DFT results

HSE06 predicts that Al3NSb2 in I-4m2 has a lowest zone-centre optic mode frequency (negative when imaginary) of 52.26 cm-1. BEEF-vdW predicts that InZn3GaSe6 in R3m has a lowest zone-centre optic mode frequency (negative when imaginary) of 23.09 cm-1. r2SCAN predicts that BaSrZnAs2 in Cmc21 has a lowest zone-centre optic mode frequency (negative when imaginary) of 60.17 cm-1, an average lattice thermal conductivity at 300 K of 1.355 W/mK and a Tr(κ_L)/3 at 300 K with zero isotopic mass variance of 1.358 W/mK. PBEsol gives Sr6AsN in C2/m (-3% uniaxial strain along [100]) a lowest zone-centre optic mode frequency (negative when imaginary) of 50.25 cm-1. r2SCAN gives Al6As5Sb in P-4m2 (at 2 GPa) a lowest zone-centre optic mode frequency (negative when imaginary) of 58.17 cm-1, an average lattice thermal conductivity at 300 K of 49.29 W/mK, a lattice thermal conductivity perpendicular to the c axis at 300 K of 57.17 W/mK, a c-axis lattice thermal conductivity at 300 K of 33.54 W/mK and a Tr(κ_L)/3 at 300 K with zero isotopic mass variance of 49.72 W/mK. PBEsol predicts that LaAuO2 in P63/mmc has a lowest zone-centre optic mode frequency (negative when imaginary) of 19.28 cm-1. r2SCAN predicts that MnP-type PtGe in Pnma (+1.5% biaxial strain in the (100) plane) has a lowest zone-centre optic mode frequency (negative when imaginary) of 32.79 cm-1. PBEsol gives AuSn2 in Pnnm (biaxially strained by +1.5% in the (010) plane) a lowest zone-centre optic mode frequency (negative when imaginary) of 44.14 cm-1. PBEsol gives Pb3Se2Te in C2/c a lowest zone-centre optic mode frequency (negative when imaginary) of 25.13 cm-1. HSE06 gives SrAsH in P21/m (biaxially strained by +0.8% in the (010) plane) a lowest zone-centre optic mode frequency (negative when imaginary) of 61.80 cm-1. PBEsol gives Y3PdNiCuAl3 in P-6 a lowest zone-centre optic mode frequency (negative when imaginary) of 109.3 cm-1, a ρ_ph(300 K) in the ab plane of 51.88 μΩ cm, a phonon-limited electrical resistivity ρ_c at 300 K of 27.42 μΩ cm, an electron-phonon coupling constant λ of 0.401 and an electronic mean free path at T = 300 K of 4.130 nm. PBEsol predicts that Zr2WN3 in Immm has a lowest zone-centre optic mode frequency (negative when imaginary) of -63.04 cm-1. HSE06 gives MoS3 in Imma (biaxially strained by -1% in the (001) plane) a lowest zone-centre optic mode frequency (negative when imaginary) of -303.2 cm-1. HSE06 predicts that BaPt2Cu4 in I4/mmm has a lowest zone-centre optic mode frequency (negative when imaginary) of 68.27 cm-1. HSE06 gives Ta3MoW4 in P4/mmm a lowest zone-centre optic mode frequency (negative when imaginary) of 59.86 cm-1. PBEsol predicts that Y2AlSi2 in Immm (biaxially strained by +1% in the (001) plane, cell otherwise fixed) has a lowest zone-centre optic mode frequency (negative when imaginary) of 138.7 cm-1. PBEsol predicts that CaPtN in P42/mmc (+1.5% biaxial strain in the (110) plane) has a lowest zone-centre optic mode frequency (negative when imaginary) of 58.80 cm-1. r2SCAN gives Na2PdH6 in Fm-3m (+3% strain applied along the [001] axis) a lowest zone-centre optic mode frequency (negative when imaginary) of 134.0 cm-1, an average high-frequency dielectric constant of 3.269, a static refractive index n(0) averaged over directions of 1.808 and a n_e − n_o of -0.002. PBEsol predicts that ScNb2Al4 in I4/mmm has a lowest zone-centre optic mode frequency (negative when imaginary) of 136.6 cm-1, a ρ_ph(300 K) in the ab plane of 27.81 μΩ cm, a phonon-limited electrical resistivity ρ_c at 300 K of 20.97 μΩ cm, an electron-phonon coupling constant λ of 0.282 and an electronic mean free path at T = 300 K of 7.981 nm. r2SCAN gives FeCu4S4 in I-42m (+1% strain applied along the [001] axis) a lowest zone-centre optic mode frequency (negative when imaginary) of 84.54 cm-1. PET-OMat-S (machine-learned potential) predicts that CaAuNiGe2 in I-4m2 has a lowest zone-centre optic mode frequency (negative when imaginary) of 36.56 cm-1. r2SCAN predicts that B2Al4Sb5As in P3m1 has a lowest zone-centre optic mode frequency (negative when imaginary) of 37.99 cm-1. r2SCAN predicts that cubic Laves phase Cr2Zr has a lowest zone-centre optic mode frequency (negative when imaginary) of 186.3 cm-1. PBEsol gives Mg2Zr2Zn in I4/mmm a lowest zone-centre optic mode frequency (negative when imaginary) of 92.16 cm-1, a ρ_ph(300 K) in the ab plane of 28.08 μΩ cm, a phonon-limited electrical resistivity ρ_c at 300 K of 132.6 μΩ cm, an electron-phonon coupling constant λ of 0.470 and an electronic mean free path at T = 300 K of 4.824 nm.